First-principles data

hexagonal Os (P63/mmc), Fe diffusing by the vacancy mechanism, on Os's site, paired with a vacancy of Os; DFT (r2SCAN) (remark: this method missed its lab check on differences between solutes); intrinsic diffusion activation energy (equilibrium vacancies) 6.04 eV; activation energy of diffusion at a fixed vacancy concentration 2.76 eV
ring-opening reaction of cyclo[CCHCHCHCH]* to adsorbed CHCHCHCHC over Pt(111); optB88-vdW//rev-vdW-DF2 (remark: not checked against measurements); ΔEr (each adsorbed species calculated separately) -0.46 eV
zinc-blende InP, Mn substitutional on In (Mn_In), charge -1, spin 5/2, about Td symmetry, nucleus: P with 4 In at 2.55 to 2.57 Å, 4.89 Å from the atom with the most spin, mean of 12 alike; r2SCAN on HSE06 geometries (remark: the isotropic part lacks core polarization); isotropic ³¹P hyperfine coupling constant 0.68 MHz; ³¹P dipolar HFC A_dip (A∥ = A_iso + 2A_dip) 0.24 MHz
the gas-phase ligand exchange Ga(C2H5)3 + Al(CH3)3 → Ga(C2H5)2(CH3) + Al(C2H5)(CH3)2; ωB97M-V//ωB97X-D3(BJ) (remark: not checked against measurements); reaction free energy ΔG at 100 °C and 1 bar -5.6 kJ/mol; reaction free energy ΔG at 200 °C and 1 bar -8.0 kJ/mol; reaction free energy ΔG at 300 °C and 1 bar -10.3 kJ/mol; reaction free energy ΔG at 400 °C and 1 bar -12.7 kJ/mol
perovskite (CaTiO3)_8 cell with Bi occupying 1 and Na occupying 1 of the Ca positions, lowest arrangement found, stress-free, space group Pm, pseudocubic axes a ≤ b ≤ c, single domain at 0 K and fixed strain; DFT (LDA) (remark: the same calculation in r2SCAN+rVV10 missed its lab check; the perovskite cell's tilts and polarity may come from its cation order; the cell is polar, so this may be a frozen ferroelectric's response; r2SCAN+rVV10 overestimates undoped CaTiO3's permittivity); mean zero-frequency dielectric permittivity ε(0) 163; zero-frequency relative permittivity along a 171; εb(0) 202; static permittivity εc 115
threefold-coordinated Si (three Si neighbours) with added OH, close to the interface of Al2O3 on Si(001), 0.6 Å into the Si from interface 2, the lower (001) face of Si against Al2O3; DFT (r2SCAN) (remark: one site in one model; its depth differs with its charge; this method missed its lab check); r(O-H) at charge 0 0.972 Å; harmonic O–H stretching wavenumber in charge state 0 3632 cm⁻¹; anharmonic O-H stretch vibration wavenumber, q = 0 3428 cm⁻¹; harmonic O-D stretch wavenumber at charge state 0 2644 cm⁻¹; anharmonic fundamental O–²H stretch wavenumber, charge state 0 2536 cm⁻¹
wurtzite ZnO(10-10) fluorinated to 11.9 F/nm², F atom (bonded to 2 Zn of the surface) of reacted XeF2 (split into FXe (on O) and F (on Zn)), coverage 0.75 per nm²; r2SCAN+rVV10 (remark: the surface is metastable, as it has a lower form; other products may be lower); F–Zn(surf) bond length 2.08 Å; height above the topmost non-hydrogen atom of the adsorbate-free surface -2.7 Å
the reaction TiCpCl3* → TiCl3* + (Cp)* on Al-terminated γ-TiAl(110) precovered with 7.3 Cl per nm², 1.37 nm² cell; optB88-vdW//rev-vdW-DF2 (remark: the same calculation in rev-vdW-DF2 missed its lab check on clean surfaces' barriers; the surface itself rearranges; the layer rearranges into a lower form than its reference; the program warned about an electronic state; counts from the reactant's rearranged layer; the search may have missed a lower arrangement of the layer; may include a further rebuilding of the surface; the layer is metastable; a lower path may have been missed; only an estimate, as no saddle converged); transition-state energy relative to the adsorbed reactant 2.58 eV
rhombohedral Sb2Te3 (R-3m), tetradymite structure, in shear on (0001) along [1-100], other stresses relaxed; optB88-vdW (remark: not checked against measurements); critical engineering shear strain at the stress peak 5.2 %
diamond-cubic Ge (Fd-3m), B on Ge's site next to S on Ge's site, at the measured lattice, charge 0, spin 1/2, about Cs symmetry, nucleus: Ge with 4 Ge at 2.44 to 2.45 Å, 3.95 Å from the atom with the most spin; hybrid DFT (HSE06) (remark: the isotropic part lacks core polarization); ⁷³Ge hyperfine principal value A1 (ordered by increasing magnitude) -18.2 MHz; principal HFCC A(⁷³Ge), intermediate in magnitude -18.9 MHz; principal component of A(⁷³Ge) with the largest absolute value -24.2 MHz
Al(CH3)3* → Al(CH3)2* + CH3* step on Al-terminated Al3Ta(110) already holding 3.6 N(CH3)2* per nm², 1.4 nm² cell; optB88-vdW//rev-vdW-DF2 (remark: the same calculation in rev-vdW-DF2 missed its lab check on clean surfaces' barriers; the saddle has no imaginary mode on a rigid slab; the layer rearranges into a higher form than its reference, and a lower one may exist; the barrier may be too low, as DFT didn't follow the whole path; the saddle is mainly another motion than the bond's breaking); transition-state energy relative to the gas-phase reactant 0.19 eV
aqueous cleavage of the Al-O bond of Al(OH)2(H2O)-OSi(OH)3 (a cluster model of a silicate of Al) by acetic acid, 3 further explicit waters, etchant at 1 mol/L, an alternative to the lowest path found, a path on which the metal first binds the new group; ωB97M-V/SMD//B3LYP-D4 (remark: this method missed its lab check; the metal has fewer neighbors than in many solids, so may react far more easily than its film; the metal may hold too few waters; ωB97M-V's barriers on metals are below measured ones; forms with a further bridge, which can be much lower, were left out); overall free-energy barrier ΔG‡ (25 °C, largest climb from the reactants or any earlier minimum) 44.9 kJ/mol
indium zinc oxide (amorphous, 1 In per 1 Zn), O atom (bonded to 1 In and 2 Zn; to 2 In and 2 Zn without the defect; 3.81 Å from the defect) at interstitial H (charge -1; as a hydroxyl; nearest metals Zn at 2.4 Å, Zn at 2.5 Å, Zn at 2.8 Å, Zn at 2.8 Å and Zn at 2.8 Å); DFT (r2SCAN) (remark: such values missed their lab check; a learned potential made the glass; it may ionize in a larger cell; metals trap two of the electrons, and in HSE06 such forms are almost never as stable as charge +1; the sign means little, as η is near 1); C_Q (e²qQ/h) of ¹⁷O 2.79 MHz; η (EFG) 0.92
hexagonal Ti5Si3 (P63/mcm), F at an interstitial site (F_i), most stable site, F next to 6 Ti, F taken from F2 gas; DFT (r2SCAN) (remark: not checked against measurements); E_sol (no ZPE) -4.25 eV; zero-point-corrected energy of solution ΔE_sol -4.24 eV
amorphous multicomponent oxide with In, Ga and Zn cations in a mole ratio of 5:1:3, O atom (bonded to 2 In and 2 Zn; 3.85 Å from the defect) at an O vacancy holding two H (charge +2; as one H on metal and a hydroxyl; the missing O was bonded to 2 In and 2 Zn; nearest metals In at 1.9 Å, Zn at 2.1 Å, Zn at 2.2 Å, In at 2.6 Å and Zn at 3.7 Å); DFT (r2SCAN) (remark: such values missed their lab check; a learned potential made the glass); C_Q (e²qQ/h) of ¹⁷O -2.00 MHz; η (EFG) 0.45
vapor-phase ligand metathesis of TiH3I with AlH3 giving TiH4 and AlH2I; PW6B95-D3(BJ)//ωB97X-D3(BJ) (remark: not checked against measurements); enthalpy of reaction at 298 K 48.0 kJ/mol
InGaZnO4, O primary knock-on atom (PKA), layered, Ga/Zn-ordered structure, axes b < a < c, bonded to 2 Ga and 2 Zn, 182-atom cell at 0 K, kicked along [0.08 1 0.03], 40° from pointing at a bonded neighbour, on a line that passes 0.6 Å from the O atom 3.2 Å ahead; r2SCAN molecular dynamics (remark: may be off, as a trajectory didn't conserve energy well); maximum kinetic energy of any atom other than the PKA at a recoil energy of 15.7 eV 1.5 eV; maximum kinetic energy of any atom other than the PKA at a recoil energy of 17.2 eV 1.8 eV
cubic OsAl (Pm-3m), randomly distributed substitutional Os on Al sites, 6.1 per 100 lattice sites, or 12% of the Al sites, begun with parallel moments, atoms at rest, averaged over directions; r2SCAN + Kubo-Greenwood on PBEsol geometries (remark: spin-orbit coupling, which is left out, would probably raise it; some moments ended antiparallel, which may not be the lowest order; this functional tends to overestimate metals' moments; relaxed without spin); residual resistivity ρ_↑ of the spin channel parallel to the initial magnetic moments 100 uOhm cm; spin-down residual resistivity (spin antiparallel to the initial moments) 90 uOhm cm
B-Nb2O5 (C2/c), Br on O's site, on the 4e site with 2 Nb neighbours at a mean 1.93 Å; DD-RSH-CAM (remark: this method missed its lab check); transition level ε(+1/0) measured from the VBM 4.33 eV; transition level ε(+1/0) measured down from the CBM 0.49 eV
paratellurite (TeO2), vanadium substitutional on Te; DD-RSH-CAM; nearest-neighbor V-O distance (charge state -3) 1.89 Å; V off-site displacement, q = -3 0.08 Å
borophosphosilicate glass (BPSG) with 3 B and 2 P atoms per 14 Si atoms (Si28B6P4O75 cell), reaction P=O + H2 → P(H)-OH of one molecule with one P=O bond, at one 1.46 Å bond picked as typical, with the attacked P bonded to 4 O, and the double bond's O to 1 P, at the transition state; r2SCAN+rVV10 (remark: the glass is a bond-switching model); magnitude of the imaginary frequency with all other glass atoms fixed 1529 cm⁻¹; distance between the attacked P and the O of the double bond 1.54 Å; internuclear distance r between the target phosphorus and the molecule's hydrogen atom that attacks it 1.79 Å; H–H separation between the attacking and transferring atoms of the molecule 1.08 Å; distance between the O of the double bond and the transferred H 1.22 Å
water-induced Ge–O bond scission in the SiGe-oxide model cluster Ge(OH)F2-OSiH3 in aqueous media, 3 further explicit waters, in pure water, an alternative to the lowest path found, associative path; ωB97M-V/SMD//B3LYP-D4 (remark: this method missed its lab check; rough, as a constrained structure stands in for a saddle); overall free-energy barrier ΔG‡ (25 °C, largest climb from the reactants or any earlier minimum) 30.7 kJ/mol
cubic TiC (Fm-3m), V_C–I complex, I next to 6 Ti and 12 C, including the vacancy's formation, I taken from I2 gas, removed C referred to the pure element; r2SCAN+rVV10 on rescaled r2SCAN geometries (remark: not checked against measurements; the small cell strains the trapped impurity, raising its energy); E_sol (no ZPE) 6.43 eV; zero-point-corrected dissolution energy (zero-point term from r²SCAN) 6.47 eV
MgZnO2 (Pmc21) with 6.25% of the Zn sites occupied by Ta (1.3×10²¹ cm⁻³), ordered alloy, periodic array of neutral dopants, at the undoped r2SCAN lattice, site symmetry m, no spin-orbit coupling; TASK on r2SCAN geometries (remark: not checked against measurements; another form is close in energy, and other methods may prefer it; dopant states pin the Fermi level, so the carrier count is an estimate); theoretical center of gravity of the in-gap impurity band relative to the valence-band maximum 2.75 eV; theoretical E_min − E_VBM for the impurity band in the gap 2.57 eV; theoretical E_top − E_VBM for the impurity band in the gap 2.80 eV; occupancy of the in-gap impurity band 100 %; Ta contribution to the impurity band in the band gap 4 %; total projected weight of the in-gap impurity states on Ta's neighbors 2 %